Computed values

Within r2SCAN, Ce₃UB₃C₅ in #25 (remark: doubtful: the cell and its end members may not have kept one structure) is found to have an energy of mixing from U4B3C5 and Ce4B3C5 in the Pmm2 structure of 17.99 meV/atom.

Ce₂U₂B₃C₅ in #25 was studied in optB86b-vdW (remark: doubtful: it includes the strain energy of another functional's geometry), where its energy of mixing from U4B3C5 and Ce4B3C5 in the Pmm2 structure equals 5.177 meV/atom.